First-principles data

Calculations on RuNi2Ge (space group Fm-3m) with PBE yield a near-Fermi-level density of states (DOS, window half-width ≈ 0.2 eV) of 1.319 states/eV per atom and a mean carrier speed at the Fermi energy of 1.693 10⁵ m/s.
With PBEsol, we obtain for TiNbSiGe (space group Pmmm) (+1% axial strain in the [001] direction) a near-Fermi-level density of states (DOS, window half-width ≈ 0.2 eV) of 0.560 states/eV per atom, a ΔE vs. the undeformed cell of 0.658 meV per atom and a uniaxial stress (+ tensile, − compressive) of 1.466 GPa.
Calculations on Mo3CrN4 (space group P-6m2) (+1.6% biaxial strain in the (0001) plane) with PBE yield a near-Fermi-level density of states (DOS, window half-width ≈ 0.2 eV) of 0.574 states/eV per atom, a ΔE vs. the undeformed cell of 9.794 meV per atom and a mean in-plane stress (negative in compression) of 9.982 GPa.
Calculations on NiCo2Al6 (space group P4/mmm) (at 4 gigapascals) with PBE yield a near-Fermi-level density of states (DOS, window half-width ≈ 0.2 eV) of 0.491 states/eV per atom.